Calculations on Bi3Pt2Ca3 (Cmcm, no. 63) with r²SCAN+rVV10 yield a dNN(Pt–Bi) of 2.73 Å and a dNN(Ca–Pt) of 3.12 Å. With r²SCAN, we obtain for Al2Fe3La (P6/mmm, no. 191) a Vzz at the La nucleus of -3.26 ×10²¹ V/m², a lanthanum electric field gradient (EFG) asymmetry parameter of 0.00, an unsigned quadrupole coupling constant (QCC) of La of 16.2 MHz, a highest La NQR frequency of 3.48 MHz, a Vzz at the Fe nucleus of -5.91 ×10²¹ V/m² and an iron electric field gradient (EFG) asymmetry parameter of 0.54.